First-principles data

Within HSE06 hybrid DFT, strontium at the gallium position in wurtzite GaN (net spin 1 μB at charge 0 and 0 μB at charge -1) (remark: the carrier changes its orbital on the way; from an extrapolated curve; such barriers missed their lab check, and real ones can be far lower) is found to have a ΔE$_b$ for hole capture, q = -1 (classical, from potential energy curves along the configuration coordinate) of 0.02 eV.
Within r2SCAN meta-GGA, a free-standing 1.06 nm diameter [100] nanowire of Ta (Im-3m) (16 atoms per repeat) (remark: not checked against measurements; magnetic here, unlike the bulk, perhaps spuriously) is found to have an energy ΔE above the bulk crystalline phase (T = 0 K) of 1.132 eV/atom and an excess energy normalized by the nominal surface area at 0 K of 2.64 J/m².
the Al surface vacancy on Al/Li-terminated L1_2-Al$_3$Li(110) (top atoms shifted to the lowest form found in the cut's own cell) was studied in r2SCAN + transition-state theory with r2SCAN vibrations (remark: this method missed its lab check on pure metals' adatoms; this form of the face wouldn't be stable in equilibrium), where its log10 of the single-defect diffusivity in the [001] direction in cm² s⁻¹ at 300 °C equals -8.9.
Interstitial Al in Pt2Al3 (P-3m1) was studied in r2SCAN meta-GGA (remark: not checked against measurements), where its effective energy of formation of the defect at 300 °C, stoichiometric crystal equals 1.48 eV.
gaseous IrF(CO)3 (name: tricarbonylfluoroiridium) was studied in ωB97M-V//ωB97X-D3(BJ), where its carbon 2p content of the orbital containing the added electron in the relaxed negative ion equals 62 %, its oxygen 2p content of the orbital containing the added electron in the relaxed negative ion equals 23 %, its iridium 5d content of the orbital containing the added electron in the relaxed negative ion equals 4 %, its proportion of the additional electron's orbital in the relaxed negative ion not described by the free atoms' occupied shells equals 8 % and its r$_{rms}$ (added-electron orbital, anion at its optimized geometry) equals 2.4 Å.
Within a collision-limit estimate on CCSD(T)//PBE0-D3(BJ), the gas-phase reaction HfH(OMe)3 → Hf(OMe)3 + H (remark: not checked against measurements) is found to have a log10 of an upper bound on the high-pressure rate constant in s⁻¹ at 200 °C of -18.5, a log10 of an upper bound on the high-pressure rate constant in s⁻¹ at 300 °C of -12.0 and a log10 of an upper bound on the high-pressure rate constant in s⁻¹ at 400 °C of -7.5.
Within DFT (PBEsol), carbon in an interstitial position in cubic Cu (Fm$\bar{3}$m) (remark: not checked against measurements) is found to have a formation energy relative to the most stable C site of 0.00 eV.
the Σ9 (221)[1$\bar{1}$0] STGB in fcc Au was studied in r2SCAN meta-GGA, where its largest interstitial void radius, measured to the nearest nucleus equals 2.25 Å.
an M-phase (P21/c) ZrO$_2$ (100) film with 6 layers of metal ions and vacuum on both sides (with 4 H2O taken up on each face per 28 Å² cell) was studied in PBEsol on r2SCAN+rVV10 geometries (remark: the same calculation in r2SCAN+rVV10 missed its lab check), where its surface formation energy (mean of both faces, relative to the crystal and free H2O at 0 K) equals -0.98 J/m² and its E$_{ads}$ per H$_2$O on the clean slab (negative if exothermic) equals -1.115 eV.
Oxygen in an interstitial position in orthorhombic TiSi$_2$ (Fddd) (under 1 bar of O2, if no compound forms) was studied in PBEsol on rescaled r2SCAN geometries (remark: not checked against measurements; beyond the dilute limit, so only a formal value), where its log10 of the equilibrium concentration of dissolved O in atoms per host atom at 100 °C equals 9.0, its log10 of the equilibrium concentration of dissolved O in atoms per host atom at 400 °C equals 2.9 and its log10 of the equilibrium concentration of dissolved O in atoms per host atom at 800 °C equals 0.2.
the gas-phase dissociation CF3C≡CH → CF2CCH + F (parent molecule: 3,3,3-trifluoropropyne) was studied in PBE0-D3(BJ)//ωB97X-D3(BJ) (remark: not checked against measurements), where its bond dissociation energy (BDE) at 0 K equals 4.71 eV.
The reaction Zr-O + H2O → Zr-OH + H-O of one molecule with one Zr-O bond in amorphous ZrSiO4 (at one 2.09 Å bond picked for a low transition state, with the attacked Zr bonded to 5 O, and the leaving O to 3 Zr at angles of 98° and 149° to the bond) was studied in transition-state theory on r2SCAN+rVV10 (remark: not checked against measurements; a learned potential made the glass; other bonds change too; may be several orders of magnitude too high; the search is unsure in glasses with a metal; the attacked bond doesn't fully break; no tunnelling or back reaction), where its log10(k/s⁻¹) at 25 °C, with the molecule already next to the bond equals 8.2 and its log₁₀ of the pseudo-first-order rate constant per bond in s⁻¹, in equilibrium with gas at 1 bar and 25 °C equals 8.2.
Within r2SCAN meta-GGA, an O atom (bonded to 4 In at 2.12 to 2.37 Å) in amorphous In-Ga-Zn-O (In:Ga:Zn = 3:1:1) (defect-free, quenched sample 1) (remark: such values missed their lab check; a learned potential made the glass) is found to have a ¹⁷O C_Q of -2.73 MHz and a η (EFG) of 0.59.
Within HSE06 hybrid DFT, a pair made of nitrogen at the oxygen position and hydrogen in an interstitial position in β-Ga$_2$O$_3$ (C2/m) (charge +1, spin 1/2, on the O site with 3 Ga at a mean 1.87 Å, about C1 symmetry, nucleus: Ga with 5 O at 1.95 to 2.11 Å and 1 N at 1.96 Å, 1.96 Å from the atom with the most spin) (remark: this charge is never the stable one; the isotropic part lacks core polarization) is found to have a principal value of A(⁶⁹Ga) closest to zero of -102 MHz, a middle principal value of A(⁶⁹Ga) by magnitude of -107 MHz and a gallium-69 hyperfine parameter along the principal axis of strongest coupling of -109 MHz.
the reactant-side complex (WCl$_5$ + SiH(OSiH$_3$)$_3$ → WHCl$_4$ + SiCl(OSiH$_3$)$_3$, gas phase) (doublet; second reactant: a molecular model of a hydride; surface modeled: silica) was studied in ωB97X-D3(BJ), where its tungsten–chlorine distance for the bond that the reaction cleaves equals 2.33 Å, its Mayer bond index of the W-Cl bond that the reaction cleaves equals 1.00, its silicon–hydrogen distance for the bond that the reaction cleaves equals 1.46 Å, its Mayer bond index of the Si-H bond that the reaction cleaves equals 0.99, its W–H distance (bond formed in the reaction) equals 3.50 Å and its W-H Mayer bond order (bond formed by the reaction) equals 0.00.
Within rev-vdW-DF2, the reaction CH3C(CH)NCCH3* → CH3C(CH)N* + CH3C* on Si-terminated CoSi2(111) (remark: not checked against measurements) is found to have a reaction energy with each species adsorbed separately of 0.30 eV.
An O atom (bonded to 3 In and 1 Zn; 2.14 Å from the defect) at an O vacancy (charge +2; the missing O was bonded to 3 In and 1 Zn; nearest metals In at 2.1 Å, In at 2.2 Å, Zn at 2.4 Å, In at 2.8 Å and Zn at 3.5 Å) in amorphous In-Ga-Zn oxide (In:Ga:Zn = 1:1:2) was studied in r2SCAN meta-GGA (remark: such values missed their lab check; a learned potential made the glass; includes a lasting rearrangement of the glass), where its ¹⁷O C_Q equals 1.34 MHz and its η (EFG) equals 0.20.
Within DFT (PBEsol), Sc,Nb-codoped polar orthorhombic ZrO$_2$ (Pca2₁) with 12.5% Sc and 12.5% Nb on the cation sites (stress-free, one quasi-random Zr24Sc4Nb4O64 cell, single domain, axis 1 the long one and 3 along the polarization as counted from fluorite) (remark: not checked against measurements) is found to have a C$_{44}$ of 78 GPa, a C$_{55}$ of 79 GPa and a C$_{66}$ of 116 GPa.
The reaction PH3(g) → PH2* + H* (dissociative adsorption; PH2 goes to the Si atom and H to the Ge atom) at two bonded surface atoms (bare Si and bare Ge) on Si(110) surface with all other surface sites capped by H (1.25 nm² cell) was studied in transition-state theory on HSE06-D3(BJ)//r2SCAN+rVV10 with a ωB97M-V cluster correction (remark: r2SCAN+rVV10 missed its lab check on barriers), where its log10 k (s⁻¹) for barrier crossing from the adsorbed state, 800 °C equals 8.2 and its log10 k (s⁻¹) for barrier crossing from the adsorbed state, 1000 °C equals 9.0.
The reaction Si-O + HF → Si-F + H-O of one molecule with one Si-O bond in amorphous-phase MgSiO$_3$ (at one 1.62 Å bond picked for a low product, with the attacked Si bonded to 4 O, and the leaving O to 1 Si and 2 Mg at angles of 91° and 170° to the bond) was studied in r2SCAN+rVV10 (remark: a learned potential made the glass; other bonds change too; the molecule splits at another bond first), where its ΔZPE of reaction (vs. free molecule + bare glass) equals 0.08 eV.
breakdown of CCCHCH(O)O already adsorbed on tungsten (110) into CHCC* and HCOO* was studied in RPBE//rev-vdW-DF2, where its energy barrier for the surface reaction from the adsorbed initial state equals 1.04 eV.
An O atom (bonded to 2 In and 2 Ga; to 2 In and 1 Ga without the defect; 2.37 Å from the defect) at interstitial H (charge -1; as H on metal; nearest metals In at 1.8 Å, In at 1.9 Å, Ga at 2.8 Å, Ga at 3.0 Å and Ga at 3.7 Å) in a-InGaO (In:Ga = 3:1) was studied in r2SCAN meta-GGA (remark: not checked against measurements; a learned potential made the glass; usually not the lowest form at this charge; without the cell's charged background, about 0.2 eV higher per unit of positive charge; with the core hole its sign may differ), where its O 1s BE shift (initial state only) vs. mean O BE of the defect-free film equals -0.53 eV and its O 1s binding energy shift in the initial-state approximation, relative to the same atom without the defect equals -0.07 eV.
Within ωB97M-V/SMD//B3LYP-D4 with 12 explicit outer waters, the aqueous equilibrium [Cu(H2O)6]²⁺ + CH2N5⁻ ⇌ [Cu(CH2N5)(H2O)5]⁺ + H2O (ligand, in any protonation state: 5-aminotetrazolate) (remark: this method missed its lab check; the method's mean absolute error on like measurements is 1.8 log units; a structure keeps a stray imaginary mode) is found to have a decadic logarithm of the complexation constant at 25 °C of 5.7 and a standard free energy of reaction (ΔG°_r, 25 °C) of -32.5 kJ/mol.
ZrCp(NMe2)3 adsorbed on hydroxylated bixbyite Y2O3(111), with 3.1 bridging OH per nm² (coverage 0.52 per nm², intact) was studied in ωB97M-V//r2SCAN+rVV10 (remark: not checked against measurements), where its adsorption energy (negative if bound) equals -2.04 eV.